[r2SCAN+rVV10] W adatom on Rh(100) (remark: the program warned about an electronic state): nearest-neighbour distance to Rh at the saddle point for the most facile hop = 2.19 Å, elevation above the unadsorbed surface's outermost atom at the activated state of the easiest hop = 1.65 Å, atoms-in-molecules (AIM) charge at the saddle point of the minimum-barrier hop = 0.67 e, magnitude of the Hirshfeld atomic spin population N↑ − N↓ of the adatom at the easiest hop's saddle point = 0.00 μB